hcp La (P63/mmc, hexagonal)
functional: r²SCAN
mean density of states in a window of roughly ±0.2 eV centred on E_F: 1.888 states/eV per atom
average band velocity magnitude at E_F: 3.557 10⁵ m/s

AgMg3, (0001) film, thickness of about 12 Å, with substitution of the outermost Ag by Zn
functional: PBE
remark: doubtful
mean density of states in a window of roughly ±0.2 eV centred on E_F: 0.354 states/eV per atom

NaBi(110) surface (P4/mmm, tetragonal), 19.2 Å thick film
functional: r²SCAN
mean density of states in a window of roughly ±0.2 eV centred on E_F: 0.431 states/eV per atom

CrNbS4 (Cm, monoclinic), sheet, thickness of 2 layers
functional: PBE+D3(BJ)
mean density of states in a window of roughly ±0.2 eV centred on E_F: 0.423 states/eV per atom
degree of spin polarisation around E_F: -52.53 %
largest atomic spin magnetic moment: 0.663 μB

SrCu2O3 (Cmmm, orthorhombic)
functional: LDA
mean density of states in a window of roughly ±0.2 eV centred on E_F: 0.297 states/eV per atom

YNi2Si2 (I4/mmm)
functional: PBE
mean density of states in a window of roughly ±0.2 eV centred on E_F: 0.609 states/eV per atom

B2 ScAg(110) surface (Pm-3m, cubic), 4.9 Å thick film
functional: r2SCAN+rVV10
mean density of states in a window of roughly ±0.2 eV centred on E_F: 1.055 states/eV per atom

RhGe(001) surface (Pnma, orthorhombic), 9.7 Å thick film
functional: rev-vdW-DF2
mean density of states in a window of roughly ±0.2 eV centred on E_F: 0.554 states/eV per atom

ε-Ag3Sn(100) surface, 9.6 Å thick film
functional: LDA
mean density of states in a window of roughly ±0.2 eV centred on E_F: 0.264 states/eV per atom

Ruddlesden-Popper Sr2MnO4(001) surface, 18.8 Å thick film
functional: AM05
remark: not the ground state; doubtful
mean density of states in a window of roughly ±0.2 eV centred on E_F: 0.148 states/eV per atom
degree of spin polarisation around E_F: 99.37 %

TaNbSe3 (P21/m), (010) surface, 6.9 Å film
functional: PBE
mean density of states in a window of roughly ±0.2 eV centred on E_F: 0.481 states/eV per atom

CoCu(11-20) surface (R-3m, rhombohedral), 7.5 Å thick film
functional: PBE+rVV10L
mean density of states in a window of roughly ±0.2 eV centred on E_F: 1.069 states/eV per atom
degree of spin polarisation around E_F: -65.01 %
largest atomic spin magnetic moment: 1.841 μB

ordered Ta0.5Nb0.5C, (110) film, ~11 Å thick ({100} of the parent cubic lattice)
functional: PBEsol
mean density of states in a window of roughly ±0.2 eV centred on E_F: 0.352 states/eV per atom

L12 Ag3Mg(111) surface, 9.6 Å thick film
functional: PBE
remark: doubtful: the k-mesh, or the interpolation on it, may be too coarse
mean density of states in a window of roughly ±0.2 eV centred on E_F: 0.351 states/eV per atom

CsCl-type CoSi (Pm-3m)
functional: WC
mean density of states in a window of roughly ±0.2 eV centred on E_F: 0.880 states/eV per atom
degree of spin polarisation around E_F: -54.95 %
largest atomic spin magnetic moment: 0.498 μB

NbWTe4 (Cm)
functional: r²SCAN
mean density of states in a window of roughly ±0.2 eV centred on E_F: 0.489 states/eV per atom

TaW(010) surface (P2/m, monoclinic), 6.8 Å thick film
functional: r²SCAN
mean density of states in a window of roughly ±0.2 eV centred on E_F: 0.918 states/eV per atom

VSeTe (P-3m1)
functional: PBE+D3(BJ)
remark: doubtful
mean density of states in a window of roughly ±0.2 eV centred on E_F: 0.309 states/eV per atom
degree of spin polarisation around E_F: -34.68 %

ordered Hf0.5Zr0.5Se1.5Te0.5 (Pm, monoclinic)
functional: r2SCAN+rVV10
remark: doubtful
mean density of states in a window of roughly ±0.2 eV centred on E_F: 0.068 states/eV per atom

ZnSnBi2 (R3m), (11-20) surface, 6.9 Å film
functional: PBEsol
mean density of states in a window of roughly ±0.2 eV centred on E_F: 0.583 states/eV per atom

6R-CaSi2
functional: r²SCAN
mean density of states in a window of roughly ±0.2 eV centred on E_F: 0.146 states/eV per atom

rock-salt NbC (Fm-3m, cubic)
functional: PBEsol
mean density of states in a window of roughly ±0.2 eV centred on E_F: 0.367 states/eV per atom
average band velocity magnitude at E_F: 8.102 10⁵ m/s

PdNiGeSi (P21), (001) surface, 16.7 Å film
functional: r2SCAN+rVV10
mean density of states in a window of roughly ±0.2 eV centred on E_F: 0.386 states/eV per atom

orthorhombic TaNi3(100) surface, 4.2 Å thick film
functional: PBEsol
remark: doubtful
mean density of states in a window of roughly ±0.2 eV centred on E_F: 0.758 states/eV per atom